Calculated properties

| Crystal | Symmetry | Theory | Result |
|---|---|---|---|
| SrCaLaSbO6 | Pc | r2SCAN meta-GGA | elastic constant (C11) 220 GPa; elastic constant (C12) 105 GPa; elastic constant (C13) 86.9 GPa; elastic constant (C22) 209 GPa; elastic constant (C23) 78.1 GPa; elastic constant (C33) 224 GPa |
| Zr$_3$Pd$_4$Sb$_4$ | I$\bar{4}$2m | r2SCAN meta-GGA | elastic constant (C11) 161 GPa; elastic constant (C12) 88.1 GPa; elastic constant (C13) 86.1 GPa; elastic constant (C33) 160 GPa; elastic constant (C44) 51.2 GPa; elastic constant (C66) 57.2 GPa |
| Co$_3$CrSe$_4$ | P$\bar{4}$3m | r²SCAN+U and HSE06 | elastic constant (C46) 1.8 GPa |
| CaGeS$_2$ | Pmc2$_1$ | r2SCAN meta-GGA | elastic constant (C44) 15.7 GPa; elastic constant (C55) 32.7 GPa; elastic constant (C66) 54.4 GPa |